With PBEsol+SOC, we obtain for NaNdSe2 [R-3m] a max. atomic spin moment m_s of 2.902 μB and a max. abs. orbital moment on a single atom of 1.969 μB.